Within r2SCAN+SOC, Sc substituting for Ta (site 2 of 3) in TiTa5Al2C4 in P-3m1 (1 in 20) (remark: doubtful: it includes the strain energy of another functional's geometry) is found to have a substitution energy of -0.19 eV.

Within LDA, the (110) surface of Ti4IrAu in P4/mmm (8.6 Å film) is found to have a work function of 3.70 eV.

The point defect Ir(Ta) in wolframite-type TaGaO4 (sublattice concentration 1/4) was studied in PBEsol, where its net spin moment of the cell equals 2 μB and its largest spin moment on one atom equals 0.839 μB.

The (1 0 0) face of rubidium calcium chloride RbCaCl3 in #140 (11.0 Å thin film) was studied in HSE06, where its theoretical band gap equals 6.09 eV.

Within optB88-vdW, the platinum telluride PtTe in #166 is found to have a density of states within about 0.4 eV of the Fermi level of 0.470 states/eV per atom.

Within HSE06, the (001) surface of RuAsSe in P21 (8.5 Å film) is found to have a theoretical band gap of 0.00 eV.

Within MS-B86bl, the RhYPO (1 0 0) surface in #129 (7.8 Å thin film) (remark: doubtful: it includes the strain energy of another functional's geometry) is found to have a surface energy of 1.12 J/m².

VCo3 in P63/mmc was studied in PBEsol, where its formation energy equals -0.23 eV per atom.

Within optB86b-vdW, the point defect Sn(Al) (next to 4 P) in Al4P3As in #115 (sublattice concentration 1/16) (remark: doubtful: it includes the strain energy of another functional's geometry) is found to have a substitution energy of 2.03 eV.

the cesium actinium yttrium sulfide Cs2AcYS4 in #10 was studied in HSE06, where its theoretical widest gap near the Fermi level equals 3.289 eV and its theoretical gap between filled and empty levels equals 3.289 eV.

Within HSE06, the intermetallic SrLa7 (1 0 0) surface in #71 (5.5 Å thin film) is found to have a work function of 2.72 eV.

intermetallic CoCu3Ni in #8 was studied in PET-OMat-S (machine-learned potential), where its elastic Debye temperature equals 397.7 K.

the magnesium cadmium selenide MgCdSe2 in #8 was studied in MACE-MPA-0 (machine-learned potential), where its shear modulus (Hill average) equals 15.43 GPa, its Young's modulus (Hill average) equals 41.28 GPa, its Poisson's ratio (Hill average) equals 0.338, its longitudinal speed of sound in a polycrystal equals 3.840 km/s, its transverse speed of sound in a polycrystal equals 1.900 km/s and its elastic Debye temperature equals 207.6 K.

the hafnium silicide Hf3Si2 in #127 was studied in LDA, where its density of states within about 0.2 eV of the Fermi level equals 0.719 states/eV per atom.

The (001) surface of BaSnF6 in Fm-3m (4.5 Å film) was studied in r2SCAN, where its ionization potential equals 8.86 eV.

Mg4Pt4Zn3In in P-43m was studied in SevenNet-l3i5 (machine-learned potential), where its bulk modulus equals 86 GPa.

Ti2WNi in P4/mmm was studied in r2SCAN+rVV10, where its formation energy equals -0.18 eV per atom.

Within r2SCAN, CuInTeS in P1 is found to have an elastic Debye temperature of 231.6 K.

The (100) surface of BeHg2Te3 in Cmc21 (13.1 Å film) was studied in GAM, where its electron affinity equals 3.77 eV.

intermetallic Ru3Pt2Ag in #8 was studied in HSE06, where its theoretical band gap equals 0.00 eV.

The point defect Ag(i)^0 in cesium rubidium silver antimonide CsRbAgSb in #11 (32-atom supercell) was studied in PBEsol, where its largest shift of a host atom equals 0.607 Å.

the intermetallic CoPdNi2 (1 1 0) surface in #123 (9.1 Å thin film) was studied in HSE12s (remark: doubtful: it includes the strain energy of another functional's geometry), where its surface energy equals 0.76 J/m².

The point defect Zn(Si) (site 2 of 4) in palladium nickel silicide Pd3NiSi4 in #6 (sublattice concentration 1/16) was studied in r2SCAN+SOC (remark: doubtful: it includes the strain energy of another functional's geometry), where its substitution energy equals -0.20 eV.

Within PBEsol, BaLaAu4 in I-4m2 is found to have a density of states within about 0.4 eV of the Fermi level of 0.517 states/eV per atom.

Within HSE12s+SOC, the Ga3In2PSb4 (11-20) surface in #160 (6.5 Å thin film) is found to have a theoretical smallest direct gap of 0.801 eV.

Within HSEsol, the (100) surface of BaMg2AuSi in I4mm (9.1 Å film) (remark: doubtful: it includes the strain energy of another functional's geometry) is found to have a surface energy of 0.93 J/m².

Within PBEsol, Ti substituting for Sc in Sc2IrCo in P4/mmm (1 in 16) is found to have a density of states within about 0.4 eV of the Fermi level of 0.423 states/eV per atom, a spin polarisation near the Fermi level of 17.71 %, a net spin moment of the cell of 2.423 μB and a largest spin moment on one atom of 0.530 μB.

The (100) surface of Ni4Cu3 in I4/mmm (6.2 Å film) was studied in PBEsol, where its surface energy equals 2.41 J/m².

The point defect V(Cr)^0 in intermetallic HfWCr4 in #216 (24-atom host supercell, chemical potentials taken from the elemental phases) was studied in HSE06 (remark: doubtful: it includes the strain energy of another functional's geometry), where its formation energy equals 2.18 eV.

A sheet of In2PbF4 in I4/mmm (1 layer) was studied in r2SCAN, where its electron affinity equals 2.51 eV.

The (0001) surface of Sm2O3 in P-3m1 (5.8 Å film) was studied in HISS, where its net magnetic moment equals 2.00 μB per atom.

Within BEEF-vdW, intermetallic Ir2Ni12CuAg in #65 (remark: doubtful: it includes the strain energy of another functional's geometry) is found to have an energy of mixing from IrNi6Cu and IrNi6Ag in the Fmmm structure of 4.060 meV/atom.